Calculated properties

1. HfZr2TiSi8 in Amm2, W substituting for Zr, 1 in 8: r²SCAN a-axis length 7.249 Å, cell length b 3.628 Å, c 14.42 Å, average of the 10 shortest interatomic distances from the doping site 2.753 Å, relative change in mean atomic volume -1.186 %
2. Cs2CeBr6 in P-3m1: r²SCAN a-axis length 7.874 Å, c 6.426 Å, ρ_calc 4.261 g/cm^3, mean NN distance 3.033 Å, nearest-neighbor distance averaged over Br atoms 2.784 Å
3. SrCaMgPSb in Cmc21: r²SCAN a-axis length 4.427 Å, cell length b 16.83 Å, c 7.703 Å
4. rock salt PbTe in Fm-3m, Sc_Pb center, 1 out of 16: r²SCAN a-axis length 6.507 Å, average of the 6 shortest interatomic distances from the doping site 3.033 Å, relative change in mean atomic volume -1.301 %
5. La3CuSiS7 in P63, O_S center (site 2 of 3), 1 out of 14: r²SCAN a-axis length 10.19 Å, c 5.958 Å, average nearest-neighbor distance at the doped site 1.990 Å, relative change in mean atomic volume -2.161 %
6. K3NaCu2As2 in Pm, Pb_Na center, 1 out of 4: r²SCAN a-axis length 6.212 Å, cell length b 5.591 Å, c 6.245 Å, average of the 14 shortest interatomic distances from the doping site 3.512 Å, relative change in mean atomic volume 0.597 %
7. Cr5S8 in C2/m: r²SCAN (remark: not the ground state) a-axis length 11.17 Å, cell length b 6.871 Å, c 8.079 Å
8. CdHg2SeTe2 in I-4m2, vanadium dopant on a Cd site, 1 out of 5: r²SCAN a-axis length 4.531 Å, c 19.38 Å, average of the 4 shortest interatomic distances from the doping site 2.686 Å, relative change in mean atomic volume -0.774 %
9. TiAl2 in I41/amd, Zr substituting for Ti, 1 in 8: r²SCAN a-axis length 3.973 Å, c 24.33 Å, average of the 12 shortest interatomic distances from the doping site 2.871 Å, relative change in mean atomic volume 1.894 %
10. Sn4GeS4Se in Cm, Al_Sn center (site 1 of 4), 1 out of 12: PBEsol a-axis length 6.935 Å, cell length b 3.926 Å, c 16.88 Å, average of the 6 shortest interatomic distances from the doping site 2.568 Å, relative change in mean atomic volume -2.209 %
11. orthorhombic SiS2 in Ibam, Pb_Si center, dopant: Pb, 25%: HSE06+D3 a-axis length 5.597 Å, cell length b 10.08 Å, c 5.872 Å, average of the 4 shortest interatomic distances from the doping site 2.482 Å, relative change in mean atomic volume 5.556 %
12. bixbyite In2O3 in Ia-3, Ni substituting for In (site 1 of 2), 1 in 16: r²SCAN a-axis length 10.10 Å, average of the 6 shortest interatomic distances from the doping site 2.047 Å, relative change in mean atomic volume -1.618 %
13. USbTe in P4/nmm, Re_U center, 1 out of 8: PBEsol a-axis length 4.231 Å, c 8.843 Å, average of the 9 shortest interatomic distances from the doping site 3.159 Å, relative change in mean atomic volume -0.633 %
14. RbCuO2 in C2/c, Cs substituting for Rb, 1 in 8: r²SCAN a-axis length 4.910 Å, cell length b 11.91 Å, c 5.407 Å, average of the 6 shortest interatomic distances from the doping site 3.013 Å, relative change in mean atomic volume 1.713 %
15. In2GaAs3 in R3, Sn_In center (site 2 of 2), 1 out of 8: r²SCAN a-axis length 7.325 Å, c 20.71 Å, average of the 4 shortest interatomic distances from the doping site 2.728 Å, relative change in mean atomic volume 0.905 %
16. Ag2SiSeTe2 in Cm: r²SCAN a-axis length 7.514 Å, cell length b 13.15 Å, c 6.903 Å